DFT results

Formula & Space group & System & Theory & Remark & Result \\
\hline
bixbyite In2O3 & Ia-3 & V(In), on In bonded to 6 O at 2.19 Å on average, magnetization 3 μB per cell at charge +2 and 2 μB per cell at charge +1 & DD-r2SCAN & the same atoms are lower as another defect; the spin is unsure; such values missed their lab check & emission bandwidth at 0 K for electron capture by a center of charge +2 0.49 eV \\
4H-SiC & P63mc & Pt(Si), Si_h site, net magnetic moment 1 μB when the charge is +1 and 2 μB when it is 0 & DFT-r2SCAN & the spin is unsure; such values missed their lab check & emission bandwidth at 0 K for electron capture by a center of charge +1 0.32 eV; PL FWHM (0 K, hole capture, initial charge 0) 0.32 eV \\
ZnGaInO4 & P2/m & P(O), ordered-cation cell, O site, neighbours 2 Ga + 2 Zn, d_avg = 2.03 Å, M = 1 μB (q = 0), M = 0 μB (q = -1), metastable at q = -1 & DFT-r2SCAN & one charge is never the lowest (negative U); such values missed their lab check & PL FWHM (0 K, hole capture, initial charge -1) 0.38 eV \\
α-quartz SiO2 & - & N(i), total magnetic moment 0 μB for q = +1 and 1 μB for q = 0 & DD-r2SCAN & a lower electronic state was found; such values missed their lab check & emission bandwidth at 0 K for electron capture by a center of charge +1 0.83 eV; PL FWHM (0 K, hole capture, initial charge 0) 0.83 eV \\
β-Ga2O3 & C2/m & C on O's site, on the O site with 4 Ga neighbours at a mean 2.01 Å, net spin 1 μB at charge -1 and 0 μB at charge -2, in a metastable form at charge -1 & DD-r2SCAN & the host also self-traps holes; such values missed their lab check & PL FWHM (0 K, hole capture, initial charge -2) 0.52 eV \\
monoclinic HfO2 & - & B(i), total magnetic moment 0 μB for q = +1 and 1 μB for q = 0 & HISS & one charge is never the lowest (negative U); the host also self-traps holes; such values missed their lab check & PL FWHM (0 K, hole capture, initial charge 0) 0.66 eV \\
Si & - & Sb(Si)-Au(Si), total magnetic moment 1 μB for q = +1 and 2 μB for q = 0 & DFT-HSE06 & the spin is unsure; such values missed their lab check & emission bandwidth at 0 K for electron capture by a center of charge +1 0.11 eV; PL FWHM (0 K, hole capture, initial charge 0) 0.09 eV \\
InP & - & Au(In), total magnetic moment 3 μB for q = +1 and 2 μB for q = 0 & DFT-r2SCAN & the spin is unsure; a lower electronic state was found; one charge would lose its carrier to a band; such values missed their lab check & emission bandwidth at 0 K for electron capture by a center of charge +1 0.11 eV \\
monoclinic ZrO2 & P21/c & Mo(Zr), total magnetic moment 1 μB for q = +1 and 2 μB for q = 0 & DD-r2SCAN & the host also self-traps holes; such values missed their lab check & PL FWHM (0 K, hole capture, initial charge 0) 0.54 eV \\
wurtzite GaN & - & Tc on Ga's site, net spin 1 μB at charge +1 and 0 μB at charge 0 & DFT-HSE06 & such values missed their lab check & PL FWHM (0 K, hole capture, initial charge 0) 0.42 eV \\
Ge & - & Hg(Ge), total magnetic moment 1 μB for q = -1 and 0 μB for q = -2 & HISS & such values missed their lab check & emission bandwidth at 0 K for electron capture by a center of charge -1 0.09 eV; PL FWHM (0 K, hole capture, initial charge -2) 0.06 eV \\
ordered Hf0.5Zr0.5O2 & Pc & W(Hf), total magnetic moment 1 μB for q = +1 and 2 μB for q = 0 & DD-r2SCAN & the host also self-traps holes; such values missed their lab check & PL FWHM (0 K, hole capture, initial charge 0) 0.55 eV \\
β-Si3N4 & - & V(N)-Mg(Si), on N bonded to 3 Si at 1.73 Å on average, magnetization 0 μB per cell at charge -1 and 1 μB per cell at charge -2 & DFT-r2SCAN & such values missed their lab check & PL FWHM (0 K, hole capture, initial charge -2) 0.53 eV \\
α-Al2O3 & R-3c & interstitial Au, net spin 0 μB at charge +5 and 1 μB at charge +4 & HISS & the same atoms are lower as another defect; one charge is never the lowest (negative U); an unsure charge correction; such values missed their lab check & emission bandwidth at 0 K for electron capture by a center of charge +5 0.87 eV \\
Si2N2O & Cmc21 & V(O), total magnetic moment 1 μB for q = -1 and 0 μB for q = -2 & DD-r2SCAN & a lower electronic state was found; such values missed their lab check & PL FWHM (0 K, hole capture, initial charge -2) 0.77 eV \\
zinc-blende Si0.5Ge0.5 & F-43m & Mn(Si), ordered alloy, total magnetic moment 3 μB for q = 0 and 4 μB for q = -1 & DFT-r2SCAN & may be a broken-symmetry spin state; such values missed their lab check & emission bandwidth at 0 K for electron capture by a center of charge 0 0.07 eV; PL FWHM (0 K, hole capture, initial charge -1) 0.05 eV \\